Simulation summary

BeCO3 (beryllium carbonate) (space group P63/m) by a learned potential, on a structure that the potential relaxed and DFT didn't => volume of the MLFF-optimized structure without DFT optimization 11.68 Å³ per atom, formation energy from a machine-learning potential on its own relaxed structure without DFT relaxation -1.999 eV/atom, ML-potential decomposition energy (negative if stable, structure relaxed by the potential and not by DFT) 179 meV per atom; vs experiment: BeCO3 (phase not stated): formation enthalpy = -245 kcal/mol (298.15 K)
BeTh3O7 (space group C2221) by r2SCAN meta-GGA => volumetric mass density 9.28 g/cm3, atomization energy per atom 7.65 eV/atom
MgIn2Te4 (magnesium indium telluride) (space group I-4) by rev-vdW-DF2 => volumetric mass density 5.11 g/cm3, ΔE vs. competing phases -16 meV per atom; vs experiment: MgIn2Te4 (β-Cu2HgI4 type, I-42m): density = 5.39 g/cm³
monoclinic dicopper tin trisulfide by r2SCAN meta-GGA => volumetric mass density 4.74 g/cm3, ΔE vs. competing phases 19 meV per atom, atomization energy per atom 3.74 eV/atom; vs experiment: density = 4.708 g/cm³ (monoclinic, single crystal, X-ray density)
Co3InC (space group Pm-3m) by DFT (PBE) => formation energy 0.0 eV/atom
Co2SnSe3S (space group Cm) by r2SCAN meta-GGA => volumetric mass density 5.00 g/cm3, ΔE vs. competing phases 43 meV per atom, atomization energy per atom 3.70 eV/atom
CrTiO3 (space group R3c) by r2SCAN+rVV10 => formation energy -2.8 eV/atom
TlAgCd2Se4 (space group I-42m) by HSE06 hybrid DFT => calculated bandgap 0.7 eV